Calculated properties

tetragonal polymorph of HfO2 (P42/nmc) with tin replacing 6.25% of the host cations, stress-free, one quasi-random Hf30Sn2O64 cell | r²SCAN+rVV10 | density 10.321 g/cm^3 | effective polar phonon frequency 131 1/cm
clean W(110), reaction HfCp(NMe2)3 → C11H22HfN3* + H* (by C-H scission; HfCp(NMe2)3 = (cyclopentadienyl)tris(dimethylamido)hafnium) at a full inhibitor layer of trimethylamine (bound by NMe3 → C3H8N* + ½ H2; 3.4 per nm²), 1.48 nm² cell, gas at 10 Pa | transition-state theory on rev-vdW-DF2//r²SCAN+rVV10 (remark: not checked against measurements; a product has no bond to the surface, and might desorb; assumes that the H is carried off; the inhibitors move aside, over an unknown barrier; with estimated vibrations) | log10(net TOF / s⁻¹) at 150 °C, without competing reactions -18.8 | log10(net TOF / s⁻¹) at 250 °C, without competing reactions -16.6 | log10(net TOF / s⁻¹) at 350 °C, without competing reactions -15.0
AlMe3 adsorbed on bare cubic TaN(100), distorted, coverage 0.65 per nm², intact | r²SCAN+rVV10 (remark: this method missed its lab check; the thin slab distorts; the surface is metastable, as it has a lower form) | adsorption energy with respect to half a free trimethylaluminum dimer -1.91 eV
periodic bulk crystal of TiO2 (I41/amd), etch reaction TiO2(s) + 4 HCOOH(g) → Ti(HCOO)4(g) + 2 H2O(g) | ωB97M-V//r²SCAN+rVV10 (remark: only r2SCAN+rVV10 has a lab check's verdict) | overall reaction energy per removed atom 0.97 eV
decomposition of surface-bound AlF2 to surface-bound AlF and fluorine adatom on Ir(111) | rev-vdW-DF2 | aluminum-fluorine distance in the activated complex (bond being broken) 3.60 Å | magnitude of the imaginary frequency at the transition state in the rigid-slab approximation 64 1/cm | net Bader charge of the adsorbate at the transition state 0.67 e | change in forward activation energy on including zero-point energy -0.02 eV
amorphous InGaZnO4, O atom (bonded to 3 Ga; 2.81 Å from the defect) at interstitial H (charge -1; as a hydroxyl; nearest metals Zn at 2.4 Å, Ga at 2.5 Å, Ga at 2.5 Å, In at 2.7 Å and Zn at 3.2 Å) | r2SCAN (remark: such values missed their lab check; a learned potential made the glass; metals trap two of the electrons, and in HSE06 such forms are almost never as stable as charge +1; includes a lasting rearrangement of the glass) | ¹⁷O quadrupole coupling constant (C_Q) 4.70 MHz | EFG asymmetry parameter η 0.41
m-HfO2, Ru dopant on a Hf site, net spin 0 μB at charge -2 and 1 μB at charge -3 | r2SCAN (remark: a lower electronic state was found; one charge is never the lowest (negative U); the carrier changes its orbital on the way; one vibration describes it poorly; the host also self-traps holes; from an extrapolated curve; such barriers missed their lab check, and real ones can be far lower) | classical thermal barrier for hole capture from the 1D configuration-coordinate model, starting charge state -3 0.82 eV | non-radiative hole-capture barrier by Marcus theory, starting from charge state -3 0.54 eV
N-substituted m-phase HfO2 (P21/c) with an anion-site N fraction of 9.38% and a compensating O-vacancy fraction of 4.69%, stress-free, Hf32O55N6 cell | r2SCAN (remark: not checked against measurements) | ε_∞ (mean) 4.78